| formula | system | functional | remark | mean reaction energy (from zero up to this coverage) [eV] | mean reaction energy (from 7.4 per nm² up to this coverage) [eV] |
|---|---|---|---|---|---|
| initially bare tetragonal SrTiO3(001), SrO-ended, after replacing 9.9 O per nm² by S | reaction O(surface) + H2S(g) → S(surface) + H2O(g), 1.21 nm² cell | r2SCAN+rVV10 | not checked against measurements; the slab may be too thin; this coverage is unstable against its neighbours, or a lower structure was missed | 0.17 | 1.38 |